HSE06 gives YAl2N3 (Cmc21) a calculated band gap of 3.4 eV.

r²SCAN gives NdMnIrSi2 (P4/nmm) (remark: 4f levels left out) a calculated band gap of 0.0 eV.

r²SCAN predicts that Ti15SiO32 (P1) has a calculated band gap of 2.7 eV.

HSE06 gives Ba2ThS4 (Pbam) a calculated band gap of 3.4 eV.